Simulation summary

* SnGe4 in I41/a, (101) surface, 9.9 Å film, hydrogen-capped: hybrid DFT (HSE06) (remark: doubtful: it includes the strain energy of another functional's geometry) γ (relative to bulk and molecular H2) 0.386 J m-2
* monoclinic Si(010) surface in P21/m, no. 11, 3.8 Å film with H-terminated surfaces: PET-MAD-S 1.6 (machine-learned potential) γ (relative to bulk and molecular H2) 0.182 J m-2
* tetragonal SnGe2(001) surface in I41/amd, no. 141, 9.0 Å film with H-terminated surfaces: DFT (r2SCAN) γ (relative to bulk and molecular H2) 0.495 J m-2
* orthorhombic SnGe(001) surface in Pmma, no. 51, 12.3 Å film with H-terminated surfaces: optPBE-vdW (remark: doubtful: it includes the strain energy of another functional's geometry) γ (relative to bulk and molecular H2) 0.976 J m-2